{"compound": "bare C54-TiSi2(001)", "system": "Co atom (in C5H5Co; bonded to 5 C, and to 2 Si and 2 Ti of the surface) of reacted CoCp(CO)2 (split into C5H5Co (on Si and Ti), CO (on Ti) and CO (on Si and Ti)), coverage 0.64 per nm²", "method": "r2SCAN+rVV10", "remark": "the thin slab distorts; the surface is metastable, as it has a lower form; other products may be lower", "length of the shortest cobalt–carbon bond [Å]": 2.03, "longest Co–C bond length [Å]": 2.11, "length of the shortest bond from cobalt to surface silicon [Å]": 2.15, "max. Co-Si bond length (adsorbate-substrate) [Å]": 2.20, "length of the shortest bond from cobalt to surface titanium [Å]": 2.53, "max. Co-Ti bond length (adsorbate-substrate) [Å]": 3.11}